r2SCAN meta-GGA predicts that SrAg$_2$Ge$_2$(112) in I4/mmm, No. 139 has an E$_{vac}$ − E$_F$ of 4.00 eV. r2SCAN meta-GGA predicts that the (100) surface of Y4Ni2Zn3 in P2/m (no spin) has an E$_{vac}$ − E$_F$ of 2.98 eV.